When a strontium dopant on a hafnium site complexed with hydrogen at an interstitial site in monoclinic HfO2 (P21/c) (charge 0, spin 1/2, about C1 symmetry, nucleus: Hf with 7 O at 2.02 to 2.44 Å, 2.03 Å from the atom with the most spin) is calculated with r²SCAN on HSE06 geometries (remark: this charge is never the stable one; the isotropic part lacks core polarization), the isotropic ¹⁷⁷Hf hyperfine coupling a is -21.3 MHz and the axial ¹⁷⁷Hf hyperfine coupling b (A∥ = a + 2b) is -0.82 MHz.